OFR2 gives orthorhombic CaBaO₄ [Cmme] ((2+2) SL) an E_f of -1.99 eV per atom. MACE-MPA-0 (machine-learned potential) gives tetragonal Co₂MoCrTi₄ [P4/mmm] ((1+1) SL) an E_f of -0.23 eV per atom. PBEsol predicts that monoclinic Ca₆S₅ [C2/m] has an E_f of -1.97 eV per atom. PET-MAD-S 1.6 (machine-learned potential) gives trigonal Pt₂Sc₃ [P3̄m1] an E_f of -1.18 eV per atom. r2SCAN+SOC gives WC2 [R-3m] an E_f of 1.09 eV per atom. HSE06 gives tetragonal Cu₃Pd [I4/mmm] an E_f of -0.15 eV per atom. PET-OMat-S (machine-learned potential) gives B4SbAsP2 [Pm] (1 + 1 superlattice) an E_f of -0.03 eV per atom. r2SCAN+rVV10 predicts that hexagonal MoCrP₂ [P6̄m2] ((4+4) SL) (remark: doubtful: it includes the strain energy of another functional's geometry) has an E_f of -0.53 eV per atom. r2SCAN gives trigonal GaAlCu₃NiHf₂ [P3m1] ((2+2) SL) an E_f of -0.42 eV per atom. PBEsol predicts that Ta2Nb5V5 [P2/m] (1 + 1 superlattice) has an E_f of 0.07 eV per atom. r2SCAN+SOC predicts that tetragonal GaPtBaGe₂ [I4mm] (remark: doubtful: it includes the strain energy of another functional's geometry) has an E_f of -0.69 eV per atom. LDA predicts that orthorhombic Ir₅W [Cmmm] (remark: doubtful: it includes the strain energy of another functional's geometry) has an E_f of -0.23 eV per atom. revTPSS gives monoclinic LaBr₂I [P2₁/m] (remark: doubtful: it includes the strain energy of another functional's geometry) an E_f of -2.02 eV per atom. PBEsol predicts that Ga2BiAs [P-4m2] has an E_f of -0.07 eV per atom. r2SCAN predicts that rhombohedral niobium gallium carbide (Nb₂GaC) [R3m] has an E_f of -0.64 eV per atom. PET-OMat-S+D3(BJ) (machine-learned potential) predicts that monoclinic GaAlCuAgSe₂Te₂ [P2] ((2+2) SL) has an E_f of -0.34 eV per atom.